HSE06 gives a Si dangling bond (back-bonded to two Ge and one O) near the HfO2/SiO2/Si0.75Ge0.25(001) interface with Si0.75Ge0.25 strained to Si (0.4 Å into the Si0.75Ge0.25 from interface 4, the lower (001) face of Si0.75Ge0.25 against SiO2, total charge -1, reaction: Si-H → bare Si + H in a nearby bond) (remark: one path at one site in one model; the bonds that change differ from those named; this method missed its lab check) an energy of the transition state relative to the neutral passivated site alone and an electron at the conduction edge of Si0.75Ge0.25 of 2.41 eV and an energy of the final state relative to the neutral passivated site alone and an electron at the conduction edge of Si0.75Ge0.25 of 1.76 eV.